DFT results

Task: estimate the PBE+D3(BJ) result for a two-dimensional crystal of BiSb3Se2Te4 [Cm] (1L).
Answer: energy of cleavage 0.44 J/m²